Computed values

According to our DFT code (PBEsol), Si: silicon with 2 Si added, structure 58fc91 has an E − E_start of -0.69 eV.

According to r2SCAN+rVV10, trigonal LiIr3 (P-3m1) has a formation energy of 0.03 eV/atom.

According to PBE, the tetragonal ThRu2Si2 (001) surface (I4/mmm) (alternative termination) has a work function of 2.49 eV.

At the PBE level, the (100) surface of BaAc3 (Pm-3m) shows an E_surf of 0.52 J m⁻².

According to RPBE against the same mixture, V3AsN (Cmcm) (compare: mixture) has an energy above the competing-phase mixture (RPBE) of 29 meV per atom.

At the r2SCAN level, MgAl2O4 spinel shows a formation energy of -3.25 eV/atom. In experiments on it, the formation enthalpy is -548.76 kcal/mol (298 K).

According to our DFT code (PBEsol), MgO: MgO with 2 B and 1 N added, and 1 Mg and 1 O removed, in charge state +1, structure bf80e2 has an E − E_start of 2.52 eV.

According to r2SCAN, trigonal Sc4O5S (P-3m1) has a density ρ of 3.98 g/cm3, an energy above the convex hull of competing phases of 80 meV per atom and a cohesive energy E_c of 6.84 eV/atom.

According to r2SCAN, monoclinic MoAs2 (C2/m) has a net spin moment of 0.00 Bohr magnetons per atom.

According to learned potential, on a structure that it relaxed and DFT didn't, the tetragonal Ir3ZnB2 (001) surface (I-4m2) has a carbon adsorption energy predicted by a machine-learning interatomic potential on a structure optimised by the potential rather than by DFT of 3.96 eV, a CH3 adsorption energy from a machine learning potential (structure relaxed with that potential, not DFT) of 0.82 eV and an E_ads(C) − E_ads(CH3) (ML potential energies and geometry, not DFT-relaxed) of 3.13 eV.

At the B3LYP-D3(BJ) saddle energies with OrbMol vibrations in transition-state theory level, Ge(CH3)3(NHCH3) (T = 200 °C) shows a log (base 10) of the selectivity factor for oxide of 9.52.

At the r2SCAN level, ThPd2 (Cmcm) shows a formation energy of -0.90 eV/atom.

At the VASP (PBE, rigid bands) level, H|Si2|Cl at +0.5% strain with 15×10¹² holes per cm² shows an electric-field-induced band gap shift of -31 meV, a V_g of -1.33 V and a capacitive equivalent thickness of 1.70 nm.

At the r2SCAN level, tetragonal Li2URh2 (I4/mmm) shows a density ρ of 9.19 g/cm3, an energy above the convex hull of competing phases of 73 meV per atom, a cohesive energy E_c of 4.27 eV/atom and a density of states at the Fermi energy of 0.65 per eV per atom.

At the r2SCAN+rVV10 level, cubic K2Sn2O3 (I213) shows a net spin moment of 0.00 Bohr magnetons per atom.

At the r2SCAN+rVV10 level, rhombohedral Ba3Se2F2 (R-3m) shows an atomic volume of 28.8 Å^3/atom.

At the r2SCAN level, the trigonal Sc2AlF9 (10-12) surface (P-3m1) shows an ionization potential (IP) of 10.14 eV.

At the r2SCAN level, orthorhombic RbLaTiO4 (Pnma) shows a density ρ of 4.98 g/cm3 and a cohesive energy E_c of 6.16 eV/atom.

At the HSE06 level, tetragonal K2NiH4 (I4/mmm) shows a theoretical energy band gap of 3.08 eV.

At the r2SCAN level, hexagonal LiMg3 (P63/mmc) shows a formation energy of -0.03 eV/atom.

According to r2SCAN, the (011) surface of PtGe2 (Pnnm) has an E_surf of 0.96 J m⁻².

According to the study of a defect (r2SCAN+rVV10, against HSE06's band edges), interstitial H in rhombohedral Sr2AsI (R-3m) has a defect formation energy at mid-gap under the most favorable growth conditions of 1.16 eV and a formation energy of H_i⁺ at the VBM of 0.11 eV.

At the DFT code (PBEsol) level, ZrO2: monoclinic ZrO2 with 1 C, 1 N and 1 H added, and 1 O removed, structure 440080 shows an E − E_start of -0.72 eV.

According to r2SCAN+rVV10, 1T-SiTe2 has a density ρ of 5.62 g/cm3, an energy above the convex hull of competing phases of 122 meV per atom, a cohesive energy E_c of 3.24 eV/atom and a density of states at the Fermi energy of 0.49 per eV per atom. When SiTe2 (CdI2 type, P-3m1) is measured, the density is 4.39 g/cm³ (pycnometry).

At the r2SCAN level, the tetragonal AcPt2Si2 (112) surface (P4/nmm) shows an E_surf of 1.14 J m⁻².

At the VASP (PBEsol) level, MoS2 grown in a hydrogen ambient (10^−3.5 bar, 925 °C, anion share 0.9) with Nb at a doping level of 10^19.5 cm⁻³ and given a post-growth anneal at 425 °C (remark: hydrogen from H2 or its compound with the anion, whichever gives it the lower chemical potential) shows a log₁₀ of the hole density in cm⁻³ of 19.04, an acceptor ionization energy of 0.0980 eV and a thermodynamic supersaturation of -0.859 eV.

At the PBE level, tetragonal CaHf2Ge2H (P-4m2) shows a formation energy of -0.38 eV/atom.

At the r2SCAN level, GaAlO3 (R3c) shows an ionisation energy of a hydrogen-like donor of 43.58 meV, an effective donor Bohr radius a_D of 13.7 Å and a static relative permittivity ε_r screening a point charge of 11.9.

At the r2SCAN+U level, orthorhombic perovskite YCoO3 shows a formation energy of -2.59 eV/atom.

At the PBE level, B33 HfPt (Cmcm) shows a density ρ of 16.33 g/cm3, an energy above the convex hull of competing phases of -122 meV per atom, a cohesive energy E_c of 7.09 eV/atom and a density of states at the Fermi energy of 0.45 per eV per atom.

According to r2SCAN+rVV10, tetragonal Pb2LaF7 (I4/mmm) has a density ρ of 7.63 g/cm3, an energy above the convex hull of competing phases of 91 meV per atom and a cohesive energy E_c of 4.95 eV/atom.

At the r2SCAN level, α-Li3AlH6 shows a theoretical smallest direct band-gap energy E_g,dir of 4.42 eV.